First-principles data

According to DFT (r2SCAN), CdCu2GeTeSe3 [No. 8] has an energy of formation of -0.36 eV per atom.
According to r2SCAN+rVV10, Ge4As7N [No. 146] (same cell size and shape as Si4As7N) has a density of states within about 0.4 eV of the Fermi level of 0.222 states/eV per atom.
According to hybrid DFT (HSE06), In4GeSb2Se [No. 121] has a volume of 32.3 Å³ per atom.
According to SevenNet-0 (machine-learned potential), Ta3W2N5 [P-6m2] has a volume of 10.7 Å³ per atom.
At the SG4 level, Ta3W2Co [P4/mmm] (remark: without LO-TO splitting) shows a top optical phonon of 216 cm⁻¹.
At the DFT (r2SCAN) level, Ca2Pd3Si [No. 166] shows a volume of 18.2 Å³ per atom.
At the PET-OMat-S (machine-learned potential) level, CdCN2 (cadmium cyanamide) [No. 166] (ε_[1-100] = +1.5%, uniaxial) shows a mean lattice thermal conductivity at 300 K of 3.847 W/(m K), a lattice thermal conductivity across the c axis at 300 K of 3.373 W/(m K), a lattice thermal conductivity along the c axis at 300 K of 4.795 W/(m K) and a mean lattice thermal conductivity at 300 K with a single isotope of each element of 3.864 W/(m K).
According to mTASK, Mn2As (dimanganese arsenide) [No. 129] (+3% strain along [100], no Poisson relaxation) has a density of states within about 0.2 eV of the Fermi level of 0.375 states/eV per atom, a spin polarisation near the Fermi level of -35.88 % and a largest spin moment on one atom of 4.357 μB. In the lab, unstrained Mn2As (tetragonal, P4/nmm) shows an ordered moment of 3.5 μB (for Mn, 290 K, Mn II site).
According to PBEsol+DMFT, ZrTi2O [No. 65] has a theoretical band gap of 0.00 eV.
According to DFT (r2SCAN), LaAgPdIn [R3m] has a density of states within about 0.2 eV of the Fermi level of 0.747 states/eV per atom, a mean Fermi velocity of 3.982 10⁵ m/s, a Drude plasma energy (mean over directions) of 4.403 eV, a Drude plasma energy (in the basal plane) of 5.112 eV, a Drude plasma energy (along c) of 2.427 eV and a resistivity times mean free path, ρλ (mean over directions) of 12.86 10⁻¹⁶ Ω m².
At the DFT (r2SCAN) level, MnCo5 [No. 189] (remark: doubtful) shows an energy of formation of 0.05 eV per atom.
According to PBEsol+SOC, FeGa [No. 63] (remark: not the ground state) has a density of states within about 0.2 eV of the Fermi level of 0.899 states/eV per atom, a largest spin moment on one atom of 2.011 μB and a largest orbital moment on one atom, in size of 0.075 μB.